According to rev-vdW-DF2, an ordered monolayer of the phosphonic acid C10H6F17O3P (R-PO(OH)2 → RPO3H* + H*, R = 1H,1H,2H,2H-perfluorodecyl, H* on a surface anion) on rutile SnO₂, clean (110) surface (remark: this kind of calculation missed its lab check; sensitive to the slab's thickness; at one density or more, a proton has passed between the heads, so the equation gives their average form; at one density or more, protons moved, so the layer isn't quite the equation's product) has a packing density with the lowest energy per molecule (out of 1.86, 2.33 and 3.11) of 1.86 molecules/nm².
According to optB88-vdW on rev-vdW-DF2 geometries, an ordered monolayer of the phosphonic acid C12H24F3O3P (R-PO(OH)2 → RPO3H* + ½ H2, R = 12,12,12-trifluorododecyl) on unmodified platinum (111) (remark: this kind of calculation missed its lab check; at one density or more, includes a rearrangement of the surface) has a packing density with the lowest energy per molecule (out of 3.75, 4.28 and 5) of 3.75 molecules/nm².